Calculated properties

## monoclinic HfO2 (space group P21/c), N on O's site next to Zr on Hf's site, charge 0, spin 1/2, on the O site with 3 Hf at a mean 2.08 Å, about C1 symmetry
r²SCAN on HSE06 geometries results
remark: this charge is never the stable one
spin population summed over all Hf atoms: 0.00 electrons
spin population summed over all N atoms: 0.82 electrons
spin population summed over all O atoms: 0.18 electrons
spin population summed over all Zr atoms: -0.01 electrons